With r2SCAN, we obtain for Nb replacing Ti (next to 6 C) in rhombohedral Zr$_2$Ti$_2$C$_3$N (space group R3m, #160) (25% Nb) an a-axis length of 3.206 Å, a lattice parameter c of 31.20 Å, an avg. dopant–NN distance (6 neighbors) of 2.254 Å and a volume change per atom of 1.025 %.
With r2SCAN, we obtain for HfTa2Si6 (space group C222) an a-axis length of 4.842 Å, a b lattice parameter of 8.330 Å, a lattice parameter c of 6.636 Å, a mass density of 8.795 g/cc, an average distance from each atom to its closest neighbor of 2.587 Å and a shortest interatomic distance d$_{min}$ of 2.559 Å.
Calculations on O replacing N (next to 4 In and 2 Y) in cubic YIn$_3$N$_4$ (space group Pm$\bar{3}$m, #221) (1 in 16) with LDA yield an a-axis length of 4.686 Å, an avg. dopant–NN distance (6 neighbors) of 2.390 Å and a volume change per atom of 0.926 %.
With PBE, we obtain for Zr replacing Ge in a sheet of GeSe$_2$ (1 in 12) an a-axis length of 3.644 Å, a thickness t measured between outermost atomic centres of 3.283 Å, an avg. dopant–NN distance (6 neighbors) of 2.712 Å and a relative variation of the area per atom of 0.919 %.
Calculations on N replacing C (site 2 of 2) in rhombohedral Si$_3$C$_2$ (space group R$\bar{3}$m, #166) (1 in 16) with PBE yield an a-axis length of 3.154 Å, a lattice parameter c of 41.22 Å, an avg. dopant–NN distance (4 neighbors) of 1.952 Å and a volume change per atom of -0.675 %.
With PBE, we obtain for monoclinic HfTaNbN$_3$ (space group Cm, #8) an a-axis length of 12.27 Å, a b lattice parameter of 3.029 Å, a lattice parameter c of 7.644 Å, a mass density of 12.40 g/cc, an average distance from each atom to its closest neighbor of 2.207 Å and a conventional-cell β of 111.3 deg.
Calculations on Ti2Rh3Co3 (space group P-4m2) with PBE yield an a-axis length of 3.718 Å and a lattice parameter c of 7.478 Å.
Calculations on rhombohedral ordered IrSi$_{0.25}$Ge$_{0.75}$ (space group R3, #146) with r2SCAN yield an a-axis length of 6.891 Å and a lattice parameter c of 8.297 Å.
With PBE, we obtain for Hf replacing Y in cubic YF$_3$ (space group Pm$\bar{3}$m, #221) (1 in 8) an a-axis length of 4.354 Å, an avg. dopant–NN distance (6 neighbors) of 2.091 Å and a volume change per atom of -1.505 %.
With r2SCAN, we obtain for S substituting for Cl in HCdOCl (space group P63mc) (1 in 8) an a-axis length of 3.679 Å, a lattice parameter c of 10.38 Å, an avg. dopant–NN distance (6 neighbors) of 2.716 Å and a volume change per atom of 0.289 %.
Calculations on trigonal GaAlNAs (space group P3m1, #156) with PBEsol yield an a-axis length of 3.566 Å, a lattice parameter c of 5.990 Å, a mass density of 4.674 g/cc, an average distance from each atom to its closest neighbor of 2.060 Å and a shortest interatomic distance d$_{min}$ of 1.881 Å.
With PBE+D3(BJ), we obtain for a substitutional Bi impurity at the Sn site in t-barium tetrafluorostannate (1 in 4) an a-axis length of 4.419 Å, a lattice parameter c of 10.49 Å, an avg. dopant–NN distance (5 neighbors) of 2.332 Å and a volume change per atom of -2.550 %.